Computed values

compound  space group  method  magnetic moment [μB/atom]
Zr3TaC4  Pm-3m  DFT (r2SCAN)  0.00
dimagnesium tricarbide (Mg2C3)  Pnnm  r2SCANh  0.00
Bi3Re3O11  Pn-3  DFT (r2SCAN)  0.00
MoTeSe  R3m  r2SCAN+rVV10  0.00